{"formula": "Ga atom inserted into amorphous La₂Si₂O₇", "case": "in the 0 charge state, mean over the most stable site of each cell", "xc": "PBEsol on r2SCAN geometries", "remark": "not checked against measurements; a learned potential made the glass", "solution energy referenced to bulk Ga [eV]": 1.87, "solution energy relative to a free Ga atom [eV]": -1.19}
{"formula": "ZrSi2", "sg": "Cmcm", "case": "La on Si's site, the lowest of the inequivalent sites, rich limits set by the pure elements or spontaneous vacancies, ignoring other compounds", "xc": "optB86b-vdW on r2SCAN geometries", "remark": "not checked against measurements", "La impurity formation energy in the Zr-rich limit, referenced to bulk La [eV]": 2.34, "La impurity formation energy in the Si-rich limit, referenced to bulk La [eV]": 3.35}
{"formula": "a-Ta₃N₅", "case": "one triplet O2 molecule, most stable site in a single supercell, center 2.27 Å from the nearest unperturbed host atom, shortest guest–host distance d(O–Ta) = 2.28 Å", "xc": "PBE0-D3(BJ) on r2SCAN+rVV10 geometries", "remark": "not checked against measurements; a learned potential made the glass; the search can miss sites where the gas takes an electron or reacts; for the intact gas, which may also react with the glass; the gas is partly an ion, which semilocal DFT favours; some of the gas's spin passes to the glass", "solution energy (relative to the free gas, negative if bound) [eV]": 1.18}
{"formula": "Ti", "sg": "P6₃/mmc", "case": "Bi(Ti) center", "xc": "PBEsol on r2SCAN geometries", "remark": "not checked against measurements", "solution energy of Bi relative to bulk Bi [eV]": -0.26}
{"formula": "a-GeS₂", "case": "one CH4 molecule, most stable site in a single supercell, center 3.28 Å from the nearest unperturbed host atom, shortest guest–host distance d(H–S) = 2.98 Å", "xc": "rev-vdW-DF2 on r2SCAN+rVV10 geometries", "remark": "not checked against measurements; a learned potential made the glass", "solution energy (relative to the free gas, negative if bound) [eV]": -0.28}
{"formula": "Ni₂Si", "sg": "Pnma", "case": "Na(Ni) center, most stable of the symmetry-inequivalent sites", "xc": "optB86b-vdW on r2SCAN geometries", "remark": "not checked against measurements", "Na impurity formation energy, referenced to bulk Na and bulk Ni [eV]": 2.55}
{"formula": "Ti₅Si₃", "sg": "P6₃/mcm", "case": "Cr(Si) center, Δμ_i ≤ 0 and vacancy E_f ≥ 0 as the only bounds on the rich limits, no limits from other compounds", "xc": "PBEsol on r2SCAN geometries", "remark": "not checked against measurements", "Cr impurity formation energy in the Ti-rich limit, referenced to bulk Cr [eV]": 0.98, "Cr impurity formation energy in the Si-rich limit, referenced to bulk Cr [eV]": 3.22}
{"formula": "WC", "sg": "P6̄m2", "case": "Nᵢ center, most stable site: N substituting for C with the C atom pushed out, N with 1 C neighbours, C atoms relaxed off their lattice sites, relative to gaseous N₂", "xc": "r2SCAN+rVV10 on rescaled r2SCAN geometries", "remark": "not checked against measurements", "heat of solution without zero-point correction [eV]": 3.81, "ZPE-corrected solution energy (ZPE from r2SCAN) [eV]": 3.90}